Simulation summary

Formula, Symmetry, Case, Functional, Calculated E_gap [eV]
RuRh₈, -, "(100) slab, thickness ≈ 8 Å, indexed as {110} in the underlying cubic cell, Co substituted for the outermost Rh", HSE06 hybrid DFT, 0.0
(100) Sn₃Ge₂Si surface, "I4̄m2, tetragonal", "film thickness: 8.6 Å, termination: H", DFT-LDA, 0.9